Calculated properties

ZrTiNbN3 (space group C2/c), (010) surface, 14.0 Å film by HSE06 → density of states within about 0.2 eV of the Fermi energy 0.306 states/eV per atom
tetragonal Cu$_{2}$STe(110) surface (space group I$\bar{4}$2d), thickness t = 5.8 Å by r²SCAN → workfunction 5.51 eV
orthorhombic Ca$_{2}$Au$_{3}$Zn$_{4}$Sn (space group C222) by HSE06 → density of states within about 0.4 eV of the Fermi energy 0.344 states/eV per atom
orthorhombic CaIrGaSn(010) surface (space group Cmc2$_{1}$), thickness t = 10.5 Å by SCAN+rVV10 (remark: doubtful) → density of states within about 0.2 eV of the Fermi energy 0.506 states/eV per atom
tetragonal YPdAs (space group P4/nmm), neutral N in an interstitial position, 24-atom supercell by HSE06 → density of states within about 0.4 eV of the Fermi energy 0.213 states/eV per atom
hexagonal Ti$_{4}$InSnC$_{2}$(11$\bar{2}$0) surface (space group P$\bar{6}$m2), thickness t = 4.7 Å by PBEsol → workfunction 3.72 eV
perovskite LuGaO3 (space group Pnma) by HSE06 → formation energy -2.81 eV/atom
trigonal InGaAsSb (space group P3m1), Ga-site Ti, substituted fraction x = 1/9 by vdW-DF-C09 (remark: doubtful: it includes the strain energy of another functional's geometry) → energy of substitution 0.83 eV
monoclinic MgSnPAs (space group Cc) by PBEsol → average electron effective mass 0.09 m_0
chalcopyrite CdGeAs$_{2}$, Cd-site Zr, substituted fraction x = 1/8 by PBEsol (remark: doubtful: the moment doesn't fit the electron count, so bands are partly filled on this k-mesh) → total magnetization of the cell 1.776 μ_B, maximum local spin moment 0.620 μ_B
tetragonal Ru$_{3}$RhAl$_{4}$(100) surface (space group I4/mmm), thickness t = 6.3 Å by r²SCAN+D3(BJ) → workfunction 4.77 eV
W2SSeTe2 (space group P3m1, no. 156), As atom occupying a S lattice site, 1 of 4 replaced by LAK (remark: doubtful: it includes the strain energy of another functional's geometry) → energy of substitution 1.61 eV